Calculated properties

r²SCAN run on zinc indium arsenide Zn2InAs2 [P-3m1] finished: volume-normalized absorption cross section of a small nanosphere in water (400–700 nm) = 9.1 μm²/μm³, volume-normalized absorption cross section of a small nanosphere in water (700–1350 nm) = 4.5 μm²/μm³
r²SCAN run on intermetallic ZrPdAl [P-62m] (remark: metallic, and in good metals electrons carry most of the heat) finished: bulk modulus divided by modulus of rigidity = 2.31, longitudinal wave speed cL = 5.73 km s⁻¹, sound velocity vT (shear mode) = 3.00 km s⁻¹, mean sound velocity vm = 3.36 km s⁻¹, Debye temperature θD = 384 K, κph,min = 0.96 W/m-K
r²SCAN run on MnCoB [Pmma] finished: Mn 3d orbital occupancy per atom = 5.7, mean energy of the filled manganese 3d states measured from the Fermi level = -2.59 eV, Co 3d orbital occupancy per atom = 7.8, mean energy of the filled cobalt 3d states measured from the Fermi level = -2.36 eV, B 2p orbital occupancy per atom = 2.8, mean energy of the filled boron 2p states measured from the Fermi level = -4.50 eV
r2SCAN + spin-orbit coupling run on Ca2BeGe2O7 [P-42_1m] finished: valence-band spin splitting Δv = 1 meV, magnitude of the conduction-band spin splitting = 0.00 meV
r2SCAN+rVV10 run on (NH4)2SnP4O13 [P-1] finished: N 2p orbital occupancy per atom = 4.2, N 2p-band center vs. VBM (occupied states) = -6.07 eV, H 1s orbital occupancy per atom = 0.5, H 1s-band center vs. VBM (occupied states) = -6.19 eV, Sn 5s orbital occupancy per atom = 0.6, Sn 5s-band center vs. VBM (occupied states) = -8.14 eV
r²SCAN run on CuAlOTe [P4/nmm] finished: mean Bader atomic volume of copper = 12.6 Å³, mean Bader atomic volume of aluminum = 8.2 Å³, mean Bader atomic volume of oxygen = 13.6 Å³, mean Bader atomic volume of tellurium = 29.0 Å³
r²SCAN run on ordered V5Ge1.5Si1.5 [Fmm2] finished: volume scaling exponent of the magnetic moment = 14.0, bulk modulus = 153 GPa
r2SCAN+U shifted to the HSE06 gap run on potassium lithium chromium chloride K3LiCr2Cl9 [P-3m1] finished: calculated energy difference ΔE (absorption onset minus band gap) = 0.03 eV, E_onset (direct absorption, α = 10/μm) = 0.69 eV, direct optical absorption coefficient α at λ = 589 nm = 1.8 per μm, theoretical maximum power conversion efficiency of a 0.5 μm thick solar cell from direct absorption = 15.6 %
r²SCAN run on molybdenum iron antimonide MoFeSb [F-43m] finished: optical reflectivity R at 450 nm = 51 %, optical reflectivity R at 550 nm = 51 %, optical reflectivity R at 633 nm = 61 %, optical reflectivity R at 650 nm = 62 %
r²SCAN run on intermetallic Zr6FeSn2 [P-62m] finished: atomic volume = 21.6 Å³/atom
r²SCAN run on sodium manganese zirconium selenide Na4Mn3ZrSe8 [R-3m] finished: formation enthalpy = -1.19 eV per atom
r2SCAN+rVV10 run on Lu2CI2 [P-3m1] finished: formation enthalpy = -1.17 eV per atom